DFT results

formula	symmetry	system	functional	remark	result
aminated monoclinic HfO₂ (001) carrying 3.8 μ-NH₂ per nm² plus 3.8 μ-OH per nm²	-	recoil ejection of O from the surface, 12.42 eV O recoil perpendicular to and away from the surface, site 2.63 Å below the outermost atom, 3 O–Hf surface bonds, cell area 1.06 nm², 0 K, one run	r²SCAN molecular dynamics	-	outward normal displacement of O at t = 4.45 fs 0.54 Å; outward normal displacement of O at t = 9.15 fs 1.08 Å; outward normal displacement of O at t = 13.42 fs 1.52 Å; outward normal displacement of O at t = 19.33 fs 2.05 Å; outward normal displacement of O at t = 26.44 fs 2.58 Å; outward normal displacement of O at t = 33.15 fs 3.03 Å
indium zinc oxide (amorphous, 1 In per 5 Zn)	-	Zn atom (bonded to 4 O; 2.18 Å from the defect) at an O vacancy (charge 0; the missing O was bonded to 4 Zn; nearest metals Zn at 1.6 Å, Zn at 1.8 Å, Zn at 1.8 Å, Zn at 2.2 Å and Zn at 2.7 Å)	r2SCAN	not checked against measurements; a learned potential made the glass; it may ionize in a larger cell; with the core hole its sign may differ	initial-state contribution to the Zn 1s binding energy shift from the average over Zn atoms in the defect-free film 0.35 eV; initial-state chemical shift of the Zn 1s XPS binding energy from the same atom's defect-free value 0.23 eV
the reactant complex of the gas-phase protolysis Ir(CH2CHCHCH2)Cp + HCl → Ir(CH2CHCHCH2)Cl + CpH	-	singlet	PBE0-D3(BJ)//ωB97X-D3(BJ)	not checked against measurements	ΔH_298 with respect to the isolated reactants -35.9 kJ/mol
clean Al(111) surface	-	N atom (in H3N2; bonded to H and N, and to 2 Al of the surface) of the adsorbed product of the step N2H4 → NHNH2* + H* (N2H4 dissociates at a bond to H), surface coverage 0.91 nm⁻²	RPBE ΔSCF on r²SCAN+rVV10 geometries	its lab check passed, but had no case like this; the product may have lower forms	N 1s core-level binding energy (CLBE, Fermi-level reference, aligned to one measured peak) 399.86 eV
a-Al₂O₃/a-InGaZn₄O₇ stack	-	Zn atom (bonded to 1 N at 1.88 Å and 2 O at 1.96 to 2.11 Å; bonded to the added N; 2.8 Å into the amorphous InGaZn4O7 from the interface) at an O vacancy with added N (charge -1; 2.1 Å into the amorphous InGaZn4O7 from the interface) in a stack	r²SCAN ΔSCF on HSE06 geometries	atoms' shifts narrowly missed their lab check; one small model of the interface	Zn 2p chemical shift relative to the same atom in the absence of the defect -0.81 eV
an O vacancy holding one H in amorphous In-Si oxide (In:Si = 14:1)	-	charge -1, with H bonded to In at 1.88 Å, In at 1.97 Å, and 2.61 Å from the nearest O	r2SCAN	a learned potential made the glass; this method's wavenumbers just missed their lab check	harmonic ν_max of H 1496 cm^-1; Bader net charge on hydrogen -0.48 e
4H-carborundum	P6₃mc, #186	complex of Si-site vanadium and a Si vacancy, 4H polytype, charge -1, spin 1, on the hexagonal site of Si and the quasi-cubic site of Si, about Cs symmetry, nucleus: Si with 4 C at 1.84 to 1.90 Å, 1.84 Å from the atom with the most spin, mean of 2 alike	PBEsol on HSE06 geometries	the isotropic part lacks core polarization	A_iso(²⁹Si) 9.02 MHz; anisotropic ²⁹Si hyperfine constant b (A∥ = a + 2b) -0.39 MHz
amorphous indium gallium zinc oxide with an atomic ratio of In:Ga:Zn = 10:1:1	-	In atom (neighbours O at 2.03, 2.07, 2.14, 2.21 and 2.28 Å; nearest metal In at 3.08 Å; 2.16 Å from the defect) at an O vacancy (charge +2; the missing O was bonded to 4 In; nearest metals In at 2.1 Å, In at 2.2 Å, In at 2.5 Å, In at 2.6 Å and Zn at 3.4 Å)	LAK on r²SCAN geometries	such values missed their lab check, which had only other elements; a learned potential made the glass	indium-115 quadrupolar coupling C_Q -321 MHz; quadrupolar asymmetry 0.67
the aqueous oxidation of the Si-Si bond of Si(SiH3)F2-SiH3 (a cluster model of silicon) by H2O2	-	4 further explicit waters, etchant at 1 mol/L, multistep oxidation	ωB97M-V/SMD//B3LYP-D4	this method missed its lab check; the change with temperature is unreliable	free energy of activation ΔG_act (80 °C, max. rise from reactants or any prior minimum) 69.2 kJ/mol; lg(k/s⁻¹) per bond from Eyring theory at 80 °C and c(etchant) = 1 mol/L 2.6
SiH₃CH₃(ads) on TiSi₂(111) (C54 phase, Si-terminated, precovered with CH₃ at 10.3 × 10¹⁴ cm⁻²)	-	1.36 nm² of surface per periodic cell	r²SCAN+rVV10//rev-vdW-DF2	the same calculation in rev-vdW-DF2 missed its lab check on clean surfaces; the surface itself rearranges; the layer rearranges into a lower form than its reference; the layer has a lower arrangement that the search missed; may include a further rebuilding of the surface; it binds differently on the clean surface	coverage-induced change in adsorption energy from the clean surface (positive if weaker) 0.20 eV
gallium zinc oxide (amorphous, 1 Ga per 1 Zn)	-	O atom (neighbours Ga at 1.84 Å (which has 4 O), Ga at 1.85 Å (4 O), Zn at 1.98 Å (4 O)), melt-quench model no. 1, without defects, 1 eV smearing, energy calibration from the experimental ZnO peak position	r²SCAN with a full core hole	such values missed their lab check; a learned potential made the glass	E_onset (O K-edge, σ = 0.25 Mb) 532.79 eV; E_centroid (O K-edge XAS, 528–548 eV) 538.81 eV; energy of the 1st of 3 peaks in the oxygen K-edge X-ray absorption spectrum 534.9 eV; O K-edge XAS peak position (peak 2 of 3) 537.0 eV; energy of the 3rd of 3 peaks in the O K-edge XAS spectrum 545.9 eV
bare rutile SnO2(110)	-	ordered monolayer of the thiol C11H22S (R-SH → RS* + H*, R = undec-10-enyl, H* on a surface anion), 4.66 molecules per nm², 2 per cell	optB88-vdW on rev-vdW-DF2 geometries	this kind of calculation missed its lab check; sensitive to the slab's thickness; such changes were mostly too negative; may be far off, as the layer closes the slab's gap	ΔWF upon coating (vacuum-level offset, band bending not included) -2.37 eV
Al₇ScN₈	Cm, #8	N-site B, ordered alloy, Wyckoff position 2a, coordinated by 4 Al at an average distance of 1.94 Å	DD-RSH-CAM	-	most positive stable charge state 6 e
Si DB backed by three O atoms near the Si₀.₇₅Ge₀.₂₅(110)/SiO₂ interface, Si₀.₇₅Ge₀.₂₅ strained to Si	-	4.3 Å into the amorphous SiO2 from interface 2, total charge 0, reaction: Si-H + HCl → Si-Cl + H2	HISS	one path at one site in one model; an end point may not be fully relaxed; the reactants have a lower arrangement; not checked against measurements	Ea (forward) 1.16 eV; energy change of the reaction (products minus reactants) -1.51 eV
the reaction Si3H8* → SiH3SiH2SiH2* + H* on Si-terminated tetragonal MoSi2(112) precovered with 9.7 CO per nm²	-	1.24 nm² cell	harmonic transition-state theory on RPBE//rev-vdW-DF2	the surface itself rearranges; the layer rearranges into a lower form than its reference; the layer has a lower arrangement that the search missed; counts from the reactant's rearranged layer; the top may be too high, as its layer is in a higher form than the reactant's; may include a further rebuilding of the surface; the reactant is unbound in this method, so this means little	log10 of the rate constant of the forward reaction in s⁻¹ at 200 °C -6.3; log10 of the rate constant of the forward reaction in s⁻¹ at 300 °C -3.0; log10 of the rate constant of the forward reaction in s⁻¹ at 400 °C -0.7
Cl transfer to the surface (SiH₃Cl* → SiH₃* + Cl*) on the Si-terminated (112) slab of tetragonal WSi₂ with a preadsorbed O layer of 12.9 atoms nm⁻²	-	1.24 nm² of surface per periodic cell	RPBE//rev-vdW-DF2	not checked against measurements; the surface itself rearranges; it may split as it lands; may include a further rebuilding of the surface	ΔE of reaction with adsorbates at infinite separation -0.14 eV
CH2OH adsorbed on Mo(110) precovered with 1.8 CH2CHCHCH2 per nm²	-	1.12 nm² cell	r²SCAN+rVV10//rev-vdW-DF2	the same calculation in rev-vdW-DF2 missed its lab check on clean surfaces; the layer has a lower arrangement that the search missed	E_f [CH₄(g)/H₂O(g)/H₂(g) reference] 0.53 eV; coverage-induced change in adsorption energy from the clean surface (positive if weaker) 0.07 eV
indium in place of an molybdenum atom in amorphous MoN	-	arithmetic mean over sites	r2SCAN	not checked against measurements; a learned potential made the glass; other atoms move most in some hops; some hops end in hardly any well; sites were chosen for an easy hop of the host's atom	hopping barrier to a neighbouring vacant Mo site 0.48 eV
SiH₂I₂* → SiH₂I* + I* on Cl-precovered, Si-terminated NiSi₂(111) (7.8 Cl/nm²)	-	1.15 nm² of surface per periodic cell	RPBE//rev-vdW-DF2	the surface itself rearranges; the layer rearranges into a higher form than its reference, and a lower one may exist; the barrier may be too high, as the path starts above the reactants' lowest state	activation barrier for the back reaction starting from separately adsorbed products 0.87 eV
amorphous Ga-Zn oxide (Ga:Zn = 5:1)	-	Ga atom (neighbours O at 1.83, 1.85 and 1.87 Å; H at 1.61 Å; nearest metal Ga at 3.09 Å; 1.61 Å from the defect) at an O vacancy holding one H (charge 0; as H on metal; the missing O was bonded to 3 Ga; nearest metals Ga at 2.0 Å, Ga at 2.0 Å, Ga at 2.1 Å, Ga at 3.2 Å and Ga at 3.4 Å)	HSE06 on r²SCAN geometries	a learned potential made the glass; it may ionize in a larger cell; this form is never the stable one in HSE06	s-projected atomic spin population (PAW sphere) 0.012 electrons; p-projected spin density integrated over the atomic PAW sphere 0.012 electrons; d-orbital spin population in the atom's PAW sphere 0.003 electrons
interfacial N dangling bond backed by three Ga, with F added, in Al₂SiO₅/GaN(0001)	-	1.2 Å deep in GaN, interface 2, N-face (0001̄) GaN/Al₂SiO₅	HSE06	one site in one model	net spin moment, q = +2 0.00 μ_B; nearest-neighbour distance of the F atom (F–N), q = +2 1.434 Å; IAO-based partial atomic charge on F at total charge +2 -0.20 e
gas-phase ligand exchange PtH(CH3)2Cp + SiH4 → PtH2(CH3)Cp + SiH3CH3	-	-	transition-state theory with Eckart tunneling on r²SCAN-D4//ωB97X-D3(BJ)	not checked against measurements	log10 of the bimolecular rate constant in cm³/(molecule·s) at 100 °C (high-pressure limit) -38.1; log10 of the bimolecular rate constant in cm³/(molecule·s) at 200 °C (high-pressure limit) -33.0; log10 of the bimolecular rate constant in cm³/(molecule·s) at 300 °C (high-pressure limit) -29.7; log10 of the bimolecular rate constant in cm³/(molecule·s) at 400 °C (high-pressure limit) -27.4
isolated Co adatom on a pseudomorphic Rh monolayer on Ir(111)	-	-	RPBE	the same calculation in r2SCAN+rVV10 missed its lab check on metal adatoms; the added element's arrangement is assumed	adsorption energy referenced to the isolated gas-phase atom (negative if bound) -3.183 eV
Fe interstitial in a-InGaZnO₄	-	q = +3, EF = Eg/2 above the VBM, average of the lowest-energy sites of all cells	r2SCAN	not checked against measurements; a learned potential made the glass	formation energy in the Fe-rich limit (bulk Fe reference) -2.58 eV; E_sol (ref. free Fe atom) -7.21 eV